the gas-phase reaction SiH3(hmds) → SiH2 + SiMe3(NHSiMe3) (hmds: bis(trimethylsilyl)amido) was studied in CCSD(T)//PBE0-D3(BJ) (remark: not checked against measurements), where its Δ‡H at 298 K (one step) equals 294.4 kJ/mol.

Within r2SCAN-D4//PBE0-D3(BJ), the gas-phase reaction Ge(OMe)2 → GeH(OMe) + HCHO (remark: not checked against measurements; the saddle lies below the separated products) is found to have a Δ‡H at 298 K (one step) of 167.6 kJ/mol.

the gas-phase reaction Sc(NHMe)3 → ScH(NHMe)2 + HN=CH2 was studied in CCSD(T)//PBE0-D3(BJ) (remark: not checked against measurements; the saddle lies below the separated products), where its Δ‡H at 298 K (one step) equals 124.3 kJ/mol.

Within PBE0-D3(BJ)//ωB97X-D3(BJ), the ligand redistribution SiH2I2(g) + Al(CH3)3(g) → SiH2ICH3(g) + Al(CH3)2I(g) (remark: not checked against measurements) is found to have a 298 K activation enthalpy for the singlet channel measured from the separated-reactant asymptote of 54.0 kJ/mol.

Within r2SCAN-D4//ωB97X-D3(BJ), the gas-phase oxidative addition Rh(C2H4)Cp + CH4 → RhH(C2H4)(CH3)Cp (remark: the same calculation in ωB97M-V missed its lab check on activation energies) is found to have a 298 K activation enthalpy for the singlet channel measured from the separated-reactant asymptote of -19.2 kJ/mol.

the gas-phase reaction Ba(NEtMe)2 → BaH(NEtMe) + MeN=CHMe was studied in ωB97M(2)//PBE0-D3(BJ) (remark: not checked against measurements; the saddle lies below the separated products), where its Δ‡H at 298 K (one step) equals 91.2 kJ/mol.

Within r2SCAN-D4//PBE0-D3(BJ), the gas-phase reaction InH2(SMe) → InH + MeSH (remark: not checked against measurements) is found to have a Δ‡H at 298 K (one step) of 164.3 kJ/mol.

Within r2SCAN-D4//ωB97X-D3(BJ), the gas-phase oxidative addition RhCp + CH3OH → RhH(CH3O)Cp (remark: the same calculation in ωB97M-V missed its lab check on activation energies) is found to have a 298 K activation enthalpy for the singlet channel measured from the separated-reactant asymptote of -42.2 kJ/mol.

the gas-phase reaction Co(tmeda)Cl2 → Co(CH3N(CH2)CH2CH2N(CH3)CH3)Cl + HCl (tmeda: tetramethylethylenediamine) was studied in optB88-vdW//ωB97M-V (remark: the same calculation in ωB97M-V missed its lab check on main-group barriers; the saddle lies below the separated products; a bond opens before this saddle, over an unknown barrier), where its one-step enthalpy of activation, 298 K equals 198.7 kJ/mol.

Within r2SCAN-D4//ωB97X-D3(BJ), the gas-phase ligand exchange Al(CH3CH(CH3)O)(CH3)2 + Si2H6 → AlH(CH3CH(CH3)O)(CH3) + CH3SiH2SiH3 (remark: not checked against measurements) is found to have a 298 K activation enthalpy for the singlet channel measured from the separated-reactant asymptote of 85.8 kJ/mol.

Within ωB97M(2)//PBE0-D3(BJ), the gas-phase reaction Zr(NMe2)3(NiPr2) → Zr(NHiPr)(NMe2)3 + propene (remark: not checked against measurements) is found to have a Δ‡H at 298 K (one step) of 277.4 kJ/mol.

Within CCSD(T)//PBE0-D3(BJ), the gas-phase reaction RuHBr2 → RuBr + HBr (remark: not checked against measurements; the saddle lies below the separated products; the program warned about an electronic state) is found to have a Δ‡H at 298 K (one step) of 138.3 kJ/mol.